Compound & Symmetry & Case & Method & Result \\
\hline
AgGeAsS(0001) slab & R3m & - & the study of adsorption in BEEF-vdW (on RPBE's structures) & σ(E_ads) of COOH from the BEEF-vdW ensemble 0.22 eV; BEEF-vdW ensemble uncertainty in the adsorption energy difference between COOH and HCOO 0.25 eV; σ(E_ads) of HCOO from the BEEF-vdW ensemble 0.34 eV \\
CaCu2Si2 (calcium copper silicide) & I4/mmm & (001) face, slab: large & the study of adsorption in BEEF-vdW (on RPBE's structures) & σ(E_ads) of COOH from the BEEF-vdW ensemble 0.24 eV; σ(E_ads) of HCOO from the BEEF-vdW ensemble 0.35 eV; BEEF-vdW ensemble uncertainty in the adsorption energy difference between COOH and HCOO 0.19 eV \\
Au8In3Sn & Cm & (10-1) surface & the study of adsorption in BEEF-vdW (on RPBE's structures) & σ(E_ads) of COOH from the BEEF-vdW ensemble 0.27 eV; BEEF-vdW ensemble uncertainty in the adsorption energy difference between COOH and HCOO 0.17 eV; σ(E_ads) of HCOO from the BEEF-vdW ensemble 0.28 eV \\
PdAuIn2 & Fm-3m & (110) surface & the study of adsorption in BEEF-vdW (on RPBE's structures) & σ(E_ads) of COOH from the BEEF-vdW ensemble 0.39 eV \\
La-Cu compound LaCu & Pnma & (101) face & the study of adsorption in BEEF-vdW (on RPBE's structures) & σ(E_ads) of COOH from the BEEF-vdW ensemble 0.33 eV; BEEF-vdW ensemble uncertainty in the adsorption energy difference between COOH and HCOO 0.23 eV; σ(E_ads) of HCOO from the BEEF-vdW ensemble 0.35 eV \\